First-principles data

At the harmonic transition-state theory on rev-vdW-DF2 level, the reaction Rh(MeCp)(chd)* + O* → Rh(MeCp)* + cyclo[CH(O)CH2CH2CHCHCH]* on Rh(111) precovered with 7.6 O per nm² (1.57 nm² cell, chd: 1,3-cyclohexadiene) (remark: this method missed its lab check on clean surfaces' barriers; includes a transfer of charge that depends on the cell, and is probably overstated; the layer has a lower arrangement that the search missed; the layer rearranges into a higher form than its reference, and a lower one may exist; the search may have missed a lower arrangement of the layer; the path may rise further; only an estimate, as no saddle converged; may be too fast, as any rise to the separated fragments isn't counted) shows a log10 of the forward rate constant in s⁻¹ (200 °C, per site at unit coverages) of -1.9, a log10 of the forward rate constant in s⁻¹ (300 °C, per site at unit coverages) of 0.6 and a log10 of the forward rate constant in s⁻¹ (400 °C, per site at unit coverages) of 2.4.
At the harmonic transition-state theory on optB88-vdW//rev-vdW-DF2 level, cleavage of SiH$_2$I$_2$* into SiHI$_2$* and H* on NiSi(111) with Ni/Si termination and 1.9 preadsorbed EtCp per nm² (surface cell area 1.54 nm²) (remark: the same calculation in rev-vdW-DF2 missed its lab check on clean surfaces' barriers; the saddle has no imaginary mode on a rigid slab) shows a log10 of the forward rate constant in s⁻¹ (200 °C) of 12.2, a log10 of the forward rate constant in s⁻¹ (300 °C) of 12.1, a log10 of the forward rate constant in s⁻¹ (400 °C) of 12.1, a log10 of the backward rate constant in s⁻¹ (300 °C, per site at unit coverages) of 0.8 and a log10 of the reaction probability per collision from the gas (300 °C, if the layer doesn't block it) of 0.0.
At the harmonic transition-state theory on RPBE//rev-vdW-DF2 level, the reaction MoO2(acac)2* → MoO(acac)2* + O* on Mo(110) precovered with 5.7 CH3 per nm² (1.75 nm² cell, acac: acetylacetonate) (remark: no saddle, and the path may rise further; may be too fast, as any rise to the separated fragments isn't counted) shows a log10 of the forward rate constant in s⁻¹ (200 °C) of 8.7, a log10 of the forward rate constant in s⁻¹ (300 °C) of 9.4, a log10 of the forward rate constant in s⁻¹ (400 °C) of 9.9 and a log10 of the reaction probability per collision from the gas (300 °C, if the layer doesn't block it) of -11.6.
At the harmonic transition-state theory on r2SCAN+rVV10//rev-vdW-DF2 level, the surface reaction SiHI$_3$_ads → SiHI$_2$_ads + I_ads on tetragonal MoSi$_2$(110) terminated by both Mo and Si atoms (remark: the same calculation in rev-vdW-DF2 missed its lab check on barriers; it probably has a faster way to split; further bonds break past the saddle) shows a log10 of the forward rate constant in s⁻¹ (200 °C) of 9.4, a log10 of the forward rate constant in s⁻¹ (300 °C) of 9.9, a log10 of the forward rate constant in s⁻¹ (400 °C) of 10.3, a log10 of the backward rate constant in s⁻¹ (300 °C, per site at unit coverages) of 4.1 and a log10 of the reaction probability per collision from the gas (300 °C) of 0.0.
At the harmonic transition-state theory on optB88-vdW//rev-vdW-DF2 level, the elementary step Al(CH$_3$)$_3$Cl* + * → Al(CH$_3$)$_3$* + Cl* on Ru(0001) (remark: the same calculation in rev-vdW-DF2 missed its lab check on barriers; a bond is so stretched that an adsorbate may be little more than its pieces; only an estimate, as no saddle converged) shows a log10 of the forward rate constant in s⁻¹ (200 °C) of 10.4, a log10 of the forward rate constant in s⁻¹ (300 °C) of 10.9 and a log10 of the forward rate constant in s⁻¹ (400 °C) of 11.2.
At the harmonic transition-state theory on r2SCAN+rVV10//rev-vdW-DF2 level, the reaction Ni(CH3CH(CH2)CH3)(tmeda)Cl* → Ni(tmeda)Cl* + CH3CH(CH2)CH3* on Al-terminated NiAl(100) (tmeda: tetramethylethylenediamine) (remark: the same calculation in rev-vdW-DF2 missed its lab check on barriers; no saddle, as the path falls straight to the products; further bonds break past the saddle) shows a log10 of the forward rate constant in s⁻¹ (200 °C) of 13.0, a log10 of the forward rate constant in s⁻¹ (300 °C) of 13.1, a log10 of the forward rate constant in s⁻¹ (400 °C) of 13.1 and a log10 of the backward rate constant in s⁻¹ (300 °C, per site at unit coverages) of -16.3.
At the harmonic transition-state theory on r2SCAN+rVV10//rev-vdW-DF2 level, the reaction of adsorbed cyclo[C(CH$_2$CH$_3$)(O)CHCCHCH] with adsorbed O to adsorbed cyclo[C(CH$_2$CH$_3$)(O)CHCCCH] and OH on Ir(100) (remark: the same calculation in rev-vdW-DF2 missed its lab check on barriers) shows a log10 of the forward rate constant in s⁻¹ (200 °C, per site at unit coverages) of 1.1, a log10 of the forward rate constant in s⁻¹ (300 °C, per site at unit coverages) of 3.2, a log10 of the forward rate constant in s⁻¹ (400 °C, per site at unit coverages) of 4.7 and a log10 of the backward rate constant in s⁻¹ (300 °C, per site at unit coverages) of 1.9.
At the harmonic transition-state theory on optB88-vdW//rev-vdW-DF2 level, N(CH$_3$)$_2$ ligand loss, Al(N(CH$_3$)$_2$)2(C5H4Et)(ads) → Al(N(CH$_3$)$_2$)(C5H4Et)(ads) + N(CH$_3$)$_2$(ads), on the mixed Al/Ru-terminated RuAl(110) surface (remark: the same calculation in rev-vdW-DF2 missed its lab check on barriers; an adsorbate's ring lies on the surface, and has nearly left its metal) shows a log10 of the forward rate constant in s⁻¹ (200 °C) of 0.8, a log10 of the forward rate constant in s⁻¹ (300 °C) of 3.1, a log10 of the forward rate constant in s⁻¹ (400 °C) of 4.7 and a log10 of the backward rate constant in s⁻¹ (300 °C, per site at unit coverages) of 7.0.
At the harmonic transition-state theory on RPBE//rev-vdW-DF2 level, the reaction Zr(CH3)CpCl2* + H* → ZrCpCl2* + CH4* on Al-terminated D023-ZrAl3(110) shows a log10 of the forward rate constant in s⁻¹ (200 °C, per site at unit coverages) of 4.7, a log10 of the forward rate constant in s⁻¹ (300 °C, per site at unit coverages) of 6.1, a log10 of the forward rate constant in s⁻¹ (400 °C, per site at unit coverages) of 7.1 and a log10 of the backward rate constant in s⁻¹ (300 °C, per site at unit coverages) of -5.3.
According to harmonic transition-state theory on rev-vdW-DF2, the reaction CH3NH2* → CH3* + NH2* on Si/Ti-terminated Ti5Si3(0001) (remark: this method missed its lab check on barriers; the program warned about an electronic state) has a log10 of the forward rate constant in s⁻¹ (200 °C) of 1.4, a log10 of the forward rate constant in s⁻¹ (300 °C) of 3.3, a log10 of the forward rate constant in s⁻¹ (400 °C) of 4.7, a log10 of the backward rate constant in s⁻¹ (300 °C, per site at unit coverages) of -14.5 and a log10 of the reaction probability per collision from the gas (300 °C) of -1.4.
At the harmonic transition-state theory on rev-vdW-DF2 level, the reaction HfH(cyclo[CCHCHCHCH])(NH)Cl* → HfH(cyclo[CCHCHCHCH])Cl* + NH* on Hf/N-terminated HfN(100) (remark: this method missed its lab check on barriers) shows a log10 of the forward rate constant in s⁻¹ (200 °C) of -4.4, a log10 of the forward rate constant in s⁻¹ (300 °C) of -1.3, a log10 of the forward rate constant in s⁻¹ (400 °C) of 0.8 and a log10 of the backward rate constant in s⁻¹ (300 °C, per site at unit coverages) of 10.4.